Simulation summary

At the r2SCAN level, monoclinic SrHfGe₂O₇ (C2, #5) shows a powder d of 0.84 pm/V, a largest d with pump and harmonic polarised alike of 1.15 pm/V and a Miller ratio of 0.063 pm/V.

According to r2SCAN + spin-orbit coupling, electron carriers in monoclinic K₂ZrGe₂O₇ (C2/c, #15) has a highest power factor over relaxation time (with a coefficient of at least 100 microvolt per K, 300 K) of 2.9 ×10¹⁰ W/(m K² s) and a highest power factor over relaxation time (with a coefficient of at least 100 microvolt per K, 600 K) of 8.9 ×10¹⁰ W/(m K² s).

According to r2SCAN, monoclinic YIn₃S₆ (P2₁/m, #11) (for T = 300 K) has a frequency below which heat is carried (50%) of 38 cm-1 and a frequency below which heat is carried (90%) of 118 cm-1.

According to r2SCAN+rVV10, tetragonal CuIn₅Se₄S₄ (P4̄2m, #111) has a calculated band gap of 0.60 eV. As measured, CuIn5Se4S4 (phase not stated) has a band gap of 1.3 eV (film, spray-pyrolysed).

At the r2SCAN + spin-orbit coupling level, hole carriers in monoclinic GaAlS₃ (Cc, #9) shows a Seebeck coefficient at 300 K (doping 1e+18 per cm³) of 647 μV/K, a Seebeck coefficient at 300 K (doping 1e+19 per cm³) of 449 μV/K, a Seebeck coefficient at 300 K (doping 1e+20 per cm³) of 255 μV/K and a Seebeck coefficient at 300 K (doping 1e+21 per cm³) of 90 μV/K.

At the r2SCAN + spin-orbit coupling level, hole carriers in trigonal Sm₂O₂(CN₂) (P3̄m1, #164) shows a Seebeck coefficient at 300 K (doping 1e+18 per cm³) of 719 μV/K, a Seebeck coefficient at 300 K (doping 1e+19 per cm³) of 521 μV/K, a Seebeck coefficient at 300 K (doping 1e+20 per cm³) of 325 μV/K and a Seebeck coefficient at 300 K (doping 1e+21 per cm³) of 146 μV/K.

According to r2SCAN, MoZn7 (Fm-3m) has a highest mode slope of 4.6 cm-1/GPa, a highest mode Gruneisen parameter of 2.22, a least Gruneisen parameter of modes from 50 cm-1 of 1.4 and a bulk modulus of 118 GPa.

At the PBEsol level, orthorhombic MnB₄ (Pnnm, #58) shows a plasma energy (carriers by spin, each) of 1.9 eV, a states at Fermi level (carriers by spin, each) of 0.041 per eV per atom, an electron phonon coupling lambda (carriers by spin, each) of 0.35 and a transport electron phonon coupling (carriers by spin, each) of 0.29.